DFT results

trigonal CaZn$_2$P$_2$ (space group #164) by r2SCAN+rVV10 → density 4.12 g/cm³, decomposition energy (negative if stable) -105 meV/atom, crystal binding energy relative to isolated atoms 3.38 eV per atom